Calculated properties

[PBE] YLaAl2O6 (yttrium lanthanum aluminum oxide) (P-3m1, No. 164) (remark: without LO-TO splitting): highest-frequency Γ mode without LO–TO splitting = 856 1/cm
[PBEsol] Zr3Si3N8 (R-3m, No. 166), in the unit cell of Zr3Ge3N8: directionally averaged hole effective mass (harmonic mean) = 0.631 m_0